crystal, symmetry, system, functional, remark, result
Zn2SnO4, P4122, "molybdenum incorporated on the zinc sublattice (Mo_{Zn}), lattice site of multiplicity 4 and Wyckoff letter a, bonded to 6 O, bond lengths averaging 2.13 Å", r2SCAN with HSE06 band edges, a lower state may be missing; a further charge may be stable, highest stable charge 4 e; lowest stable charge 0.00 e
ordered GeSe0.25S0.75, P-1, "silicon at an interstitial site (Si_{i}), atomically ordered alloy", HSE06, a charge may not be stable; a lower state may be missing; a further charge may be stable; this method missed its lab check, highest stable charge 4 e
ζ-Nb2O5, -, lead incorporated on the niobium sublattice (Pb_{Nb}), DD-RSH-CAM, this method missed its lab check, highest stable charge 1 e; lowest stable charge -3 e
hexagonal CdS, -, silver at an interstitial site (Ag_{i}), DD-RSH-CAM, a lower state may be missing; this method missed its lab check, highest stable charge 1 e; lowest stable charge 0.00 e
ordered Ga0.875Al0.125As, F-43m, "potassium at an interstitial site (K_{i}), atomically ordered alloy", r2SCAN with HSE06 band edges, a lower state may be missing, highest stable charge 1 e; lowest stable charge 0.00 e
antimonselite (Sb2Se3), -, "silicon incorporated on the selenium sublattice (Si_{Se}), Wyckoff position 4c, coordinated by 3 Sb at an average distance of 2.87 Å", r2SCAN+rVV10 with HSE06 band edges, a further charge may be stable, highest stable charge 4 e; lowest stable charge -2 e
Si2CN4, Aea2, vanadium incorporated on the silicon sublattice, HSE06, this method missed its lab check, highest stable charge 1 e
ordered Mg0.5Zn0.5O, Pmc21, "barium incorporated on the magnesium sublattice (Ba_{Mg}), atomically ordered alloy", HSE06, -, highest stable charge 1 e; lowest stable charge 0.00 e
W-site Al paired with a neighbouring S vacancy in free-standing ML 2H-WS2, -, -, HSE06, -, highest stable charge 1 e; lowest stable charge -1 e
ordered ZnSe0.25S0.75, P-43m, "lithium at an interstitial site (Li_{i}), atomically ordered alloy", HSE06, a lower state may be missing; this method missed its lab check, highest stable charge 1 e; lowest stable charge 0.00 e
stibnite (Sb2S3), -, "cadmium incorporated on the antimony sublattice (Cd_{Sb}), Wyckoff position 4c, coordinated by 6 S at an average distance of 2.84 Å", DD-RSH-CAM, this method missed its lab check, highest stable charge 1 e; lowest stable charge -1 e
ordered AlSb0.5As0.5, P-4m2, "fluorine incorporated on the antimony sublattice (F_{Sb}), atomically ordered alloy", HSE06, a charge may not be stable, highest stable charge 2 e; lowest stable charge 0.00 e